Al1 Co2 Si1 (Fm-3m, #225), (100) facet, terminated by a half layer of AlSi over 2 Co | r²SCAN | Al surface-atom displacement along the outward normal, referenced to the slab center: -0.09 Å | Si surface-atom displacement along the outward normal, referenced to the slab center: -0.22 Å
B4 Y1 (P4/mbm, #127), (221) facet, terminated by a half layer of B over Y | r²SCAN | B surface-atom displacement along the outward normal, referenced to the slab center: -0.66 Å
Mn1 Ni1 P2 Sr1 (I-4m2, #119), (001) facet, terminated by a half layer of Sr over P | r²SCAN | Sr surface-atom displacement along the outward normal, referenced to the slab center: -0.41 Å
Ba1 O5 Y2 Zn1 (Pnma, #62), (011) facet, terminated by Zn over O | r²SCAN | Zn surface-atom displacement along the outward normal, referenced to the slab center: -0.40 Å
Nb3AsTe3 (P63/m), (0001) surface, ending in Nb3AsTe3 over Nb3AsTe3 | r²SCAN | Nb surface-atom displacement along the outward normal, referenced to the slab center: -0.34 Å | As surface-atom displacement along the outward normal, referenced to the slab center: 0.00 Å | Te surface-atom displacement along the outward normal, referenced to the slab center: 0.60 Å
Ba9 In4 (I4/m, #87), (100) facet, terminated by a half layer of Ba over In | r²SCAN | Ba surface-atom displacement along the outward normal, referenced to the slab center: -0.07 Å
spinel CdIn2S4, (310) facet, terminated by a half layer of InS2 over S | r²SCAN | S surface-atom displacement along the outward normal, referenced to the slab center: 0.07 Å | In surface-atom displacement along the outward normal, referenced to the slab center: -0.50 Å
Au1 Cu1 Sc2 (Fm-3m, #225), (110) facet, terminated by Au1 Cu1 Sc2 over Au1 Cu1 Sc2 | r²SCAN | Sc surface-atom displacement along the outward normal, referenced to the slab center: 0.07 Å | Cu surface-atom displacement along the outward normal, referenced to the slab center: -0.25 Å | Au surface-atom displacement along the outward normal, referenced to the slab center: -0.22 Å
Ag1 B1 Se2 (P-1, #2), (01-1) facet, terminated by Se over B and Ag | r2SCAN+rVV10 | Se surface-atom displacement along the outward normal, referenced to the slab center: 0.02 Å
L12 YIn3, (110) facet, terminated by a half layer of YIn over 2 In | r²SCAN | Y surface-atom displacement along the outward normal, referenced to the slab center: -0.21 Å | In surface-atom displacement along the outward normal, referenced to the slab center: 0.06 Å
B1 O3 P1 Sr3 (P63/mmc, #194), (0001) facet, terminated by a half layer of P over Sr | r²SCAN | P surface-atom displacement along the outward normal, referenced to the slab center: -0.29 Å
H6 Mg2 Na2 Ni1 (Pnma, #62), (101) facet, terminated by Na over NaH2 | r²SCAN | Na surface-atom displacement along the outward normal, referenced to the slab center: -0.11 Å